Simulation summary

We ran a learned potential, harmonic, on a structure that the potential relaxed and DFT didn't on ZrTa4H5 [I-4m2] (element: H) and found that its wavenumber of the lowest-lying q = 0 optical phonon computed with an ML potential (negative for an unstable mode) is 84 cm^-1, its highest Γ-point phonon frequency without LO-TO splitting (machine-learning potential) is 1479 cm^-1, its lowest phonon frequency at cell-doubling wavevectors from a machine-learning potential (negative if imaginary) is 39 cm^-1, its most negative phonon frequency (MLIP, 0 if no imaginary modes) is 0 cm^-1, its phonon ω_max (MLIP) is 1533 cm^-1 and its average vibrational frequency calculated with a machine-learned force field is 712 cm^-1.